Simulation summary

Cu2CdO4 in I41/amd, electrons / HSE06 with spin–orbit coupling / Seebeck coefficient S at T = 900 K and doping concentration 1e+18 cm⁻³ -765 μV K⁻¹ / Seebeck coefficient S at T = 900 K and doping concentration 1e+19 cm⁻³ -567 μV K⁻¹ / Seebeck coefficient S at T = 900 K and doping concentration 1e+20 cm⁻³ -370 μV K⁻¹ / Seebeck coefficient S at T = 900 K and doping concentration 1e+21 cm⁻³ -182 μV K⁻¹
Li8SnO6 in #148, conduction electrons / r2SCAN with spin–orbit coupling / Seebeck coefficient S at T = 300 K and doping concentration 1e+18 cm⁻³ -433 μV K⁻¹ / Seebeck coefficient S at T = 300 K and doping concentration 1e+19 cm⁻³ -240 μV K⁻¹ / Seebeck coefficient S at T = 300 K and doping concentration 1e+20 cm⁻³ -84 μV K⁻¹ / Seebeck coefficient S at T = 300 K and doping concentration 1e+21 cm⁻³ -20 μV K⁻¹
UO2(SeO3) in P21/m, holes / r2SCAN with spin–orbit coupling / maximum PF/τ at 300 K 8.3 ×10¹⁰ W/(m K² s) / maximum PF/τ at 600 K 15 ×10¹⁰ W/(m K² s) / maximum PF/τ at 900 K 20 ×10¹⁰ W/(m K² s)
As2Se2S in R3m / HSE06 with spin–orbit coupling / intrinsic Seebeck coefficient at 600 K -240 μV K⁻¹ / intrinsic Seebeck coefficient at 900 K -171 μV K⁻¹
Ruddlesden–Popper Nd2Ti2O5S2, p-type conduction / r2SCAN with spin–orbit coupling (remark: The undoped crystal's own electrons and holes change the coefficient by 10 μV/K or more up to 10¹⁸ per cm³ at 900 K, and the second set's often at heavier doping and lower temperature too. Those values hang on the gap, and on giving electrons and holes the same relaxation time. r2SCAN usually makes a gap too narrow. In the DFT code and without spin-orbit coupling, HSE06 gives these bands a gap of 2.02 eV) / Seebeck coefficient S at T = 300 K and doping concentration 1e+18 cm⁻³ 483 μV K⁻¹ / Seebeck coefficient S at T = 300 K and doping concentration 1e+19 cm⁻³ 285 μV K⁻¹ / Seebeck coefficient S at T = 300 K and doping concentration 1e+20 cm⁻³ 104 μV K⁻¹ / Seebeck coefficient S at T = 300 K and doping concentration 1e+21 cm⁻³ 40 μV K⁻¹
AgIn4AlTe8 in #111, at 300 kelvin / r2SCAN+rVV10 / κ_ph ∥ a 2.1 W/m-K / κ_L along b 2.1 W/m-K / phonon thermal conductivity parallel to c 1.1 W/m-K
YTiSbO6 in #163, at 600 kelvin / r2SCAN / κ_L 4.0 W/m-K / κ_lat without phonon-isotope scattering 4.0 W/m-K / lattice thermal conductivity at a grain size of 100 nm 3.2 W/m-K / lattice thermal diffusivity 1.3 mm²/s / constant-volume volumetric heat capacity ρc_v 3.05 MJ/(m³ K) / heat-capacity-weighted phonon–phonon linewidth in per cent of frequency 3.8
BaBiO(BO3) in #62, at 300 kelvin / r2SCAN / median group velocity of heat-carrying phonons along the direction of lowest thermal conductivity 1.4 km/s / median τ of heat-carrying phonons along the direction of lowest κ 18 ps
RbAu(SeO4)2 in #12 / r2SCAN with spin–orbit coupling (remark: The holes are so heavy that they may hop rather than move in bands, which the calculation assumes) / Seebeck coefficient S of the undoped material in its most conductive direction at 900 K -628 μV K⁻¹ / undoped Seebeck coefficient along the second-best conducting direction at 900 K -382 μV K⁻¹ / thermopower S at 900 K (undoped, direction of third-highest electrical conductivity) -499 μV K⁻¹
SrMg3(CO3)4 in #155 / r2SCAN / distance to the convex hull 13 meV/atom / E_coh per atom 5.83 eV atom⁻¹ / D_calc 3.18 g cm⁻³
C20H12FeN8Pd in #2, conduction electrons / r2SCAN with spin–orbit coupling (remark: The undoped crystal's own electrons and holes change the coefficient by 10 μV/K or more up to 10¹⁸ per cm³ at 900 K, and the second set's often at heavier doping and lower temperature too. Those values hang on the gap, and on giving electrons and holes the same relaxation time. r2SCAN usually makes a gap too narrow. HSE06 gives these bands a gap of 2.87 eV; The electrons are so heavy that they may hop rather than move in bands, which the calculation assumes) / maximum PF/τ at 300 K 1.7 ×10¹⁰ W/(m K² s) / maximum PF/τ at 600 K 0.99 ×10¹⁰ W/(m K² s) / maximum PF/τ at 900 K 0.83 ×10¹⁰ W/(m K² s)
CrO in #66, at 600 kelvin / r2SCAN+U / median mean free path of heat-carrying phonons 38 nm / median velocity of the phonons responsible for heat conduction 3.9 km/s / median relaxation time of heat-carrying phonons 9.2 ps
AgCd2GaTe4 in I-42m / r2SCAN with spin–orbit coupling (remark: The undoped crystal's own electrons and holes change the coefficient by 10 μV/K or more up to 10¹⁸ per cm³ at 900 K, and the second set's often at heavier doping and lower temperature too. Those values hang on the gap, and on giving electrons and holes the same relaxation time. r2SCAN usually makes a gap too narrow. HSE06 gives these bands a gap of 1.18 eV) / n_i at 600 K 4.4e+15 per cm³ / n_i at 900 K 1.2e+17 per cm³
YScSe3 in #62, at 600 kelvin / r2SCAN / κ_L 0.98 W/m-K / κ_lat without phonon-isotope scattering 0.99 W/m-K / lattice thermal conductivity at a grain size of 100 nm 0.89 W/m-K / lattice thermal diffusivity 0.59 mm²/s / constant-volume volumetric heat capacity ρc_v 1.68 MJ/(m³ K) / heat-capacity-weighted phonon–phonon linewidth in per cent of frequency 5.4
Cs3SbO3 in P213 / r2SCAN / NLO coefficient d_powder 0.18 pm/V / largest second-harmonic generation d coefficient for all-parallel polarisations 0.24 pm/V / optical index n 1.808 / Miller coefficient 0.015 pm/V
YPt2In in P63/mmc / r2SCAN / 298 K rms displacement ⟨u_c²⟩^(1/2) of yttrium atoms 0.075 Å / Y RMS displacement ⊥ c at 298 K 0.083 Å / 298 K rms displacement ⟨u_c²⟩^(1/2) of platinum atoms 0.085 Å / Pt RMS displacement ⊥ c at 298 K 0.084 Å / 298 K rms displacement ⟨u_c²⟩^(1/2) of indium atoms 0.105 Å / In RMS displacement ⊥ c at 298 K 0.078 Å